{"compound": "anti-NiAs-type rhodium monoboride", "system": "P incorporated on the B sublattice, substitution level 1/16", "method": "PBEsol", "remark": "doubtful", "substitution energy E_sub [eV]": 1.0}
{"compound": "MgHfSi2O7", "space_group": "C2, monoclinic", "system": "Cu incorporated on the Mg sublattice, substitution level 1/4", "method": "MACE-MPA-0 (machine-learned potential)", "substitution energy E_sub [eV]": 5.0}
{"compound": "Ba3N", "space_group": "P6_3/mcm, hexagonal", "system": "La incorporated on the Ba sublattice, substitution level 1/18", "method": "BLYP", "substitution energy E_sub [eV]": -0.5}
{"compound": "CdZn3O4", "space_group": "R3m, rhombohedral", "system": "Al incorporated on the Zn sublattice (site 2 of 3), substitution level 1/12", "method": "PET-OMAD-S (machine-learned potential)", "substitution energy E_sub [eV]": -3.3}
{"compound": "In2GaP3", "space_group": "P3m1", "system": "Mg substituting for In (site 2 of 2), 1 in 8", "method": "PBE", "substitution energy E_sub [eV]": 0.1}
{"compound": "Mg6HgSn", "space_group": "P4/mmm, tetragonal", "system": "Ga incorporated on the Sn sublattice, substitution level 1/4", "method": "PBE", "substitution energy E_sub [eV]": 0.2}
{"compound": "L12 AlCu3", "space_group": "Pm-3m, cubic", "system": "Cd incorporated on the Cu sublattice, substitution level 1/24", "method": "PBE", "substitution energy E_sub [eV]": 0.9}
{"compound": "cristobalite-type BPO4", "space_group": "I-4", "system": "Sn substituting for P, 1 in 5", "method": "PBE", "remark": "doubtful", "substitution energy E_sub [eV]": 5.9}
{"compound": "Sc2InN3", "space_group": "P-3m1, trigonal", "system": "Si incorporated on the N sublattice (next to 3 In and 3 Sc), substitution level 1/12", "method": "rSCAN", "remark": "doubtful: it includes the strain energy of another functional's geometry", "substitution energy E_sub [eV]": 6.3}
{"compound": "LiHg3", "space_group": "P63/mmc", "system": "Zn substituting for Li, 1 in 6", "method": "PET-OMat-S (machine-learned potential)", "substitution energy E_sub [eV]": 1.1}
{"compound": "rock-salt zirconium(III) nitride", "system": "B incorporated on the N sublattice, substitution level 1/16", "method": "r²SCAN", "remark": "doubtful", "substitution energy E_sub [eV]": 2.1}
{"compound": "C15b HfNi5", "system": "Pt incorporated on the Ni sublattice (6-fold site), substitution level 1/20", "method": "MACE-MPA-0 (machine-learned potential)", "substitution energy E_sub [eV]": -0.4}